1. Cs4Hg2ZnBi2 [C2/m, no. 12]: r²SCAN+rVV10 average QTAIM atomic volume of Cs 41.0 Å^3, average QTAIM atomic volume of Hg 48.3 Å^3, average QTAIM atomic volume of Zn 25.8 Å^3, average QTAIM atomic volume of Bi 56.1 Å^3
2. Cs2(HTe)(SeH) [Pm, no. 6]: r²SCAN+rVV10 hole effective mass at 24° from the normal to the bc plane 1.2 m₀, hole effective mass at 3° from [10−1] 1.3 m₀, b-axis hole effective mass 1.4 m₀
3. NiFe2Br6Cl2 [P-3, no. 147]: r²SCAN+U+rVV10 electron density-of-states effective mass 10 m₀, effective density of states for electrons at T = 300 K 8.5e+20 cm^-3, splitting between the lowest CB and the next like-spin CB 0.02 eV, separation between the spin-up and spin-down conduction band minima 0.58 eV, hole mass 2.3 m₀, m*_DOS,h 3.0 m₀
4. YCuAl2 [Cmcm, no. 63]: r²SCAN Y 4d partial density of states at the Fermi level per eV per Y atom 0.88, Cu 3d partial density of states at the Fermi level per eV per Cu atom 0.11, Al 3p partial density of states at the Fermi level per eV per Al atom 0.38